Calculated properties

According to rVV10, H_O (site 3 of 3) in Ta₂Cr₂O₁₁ (R3̄m, #166) (1 of 22 replaced) (remark: doubtful: differences from other cells or methods may come from unequal k-meshes, smearings or other settings) has a maximum site-projected spin moment of 0.719 μB.
At the r2SCAN+rVV10 level, Ge substituting for P in Na3MgHP2O8 (P-1) (1 in 6) shows a calculated maximum gap around the Fermi energy of 4.725 eV and a calculated electronic gap between occupied and empty levels of 0.596 eV.
According to HISS, Ta₁₂VMo₁₁C₄N₁₂ (I4mm, #107) has a density of states N(E) averaged over approximately EF ± 0.4 eV of 0.311 states/eV per atom.
According to mBEEF, As_Si (next to 3 Hf and 6 Pt) in Hf₃Pt₄Si₄ (C2/m, #12) (1 of 12 replaced) has a density of states N(E) averaged over approximately EF ± 0.4 eV of 0.292 states/eV per atom.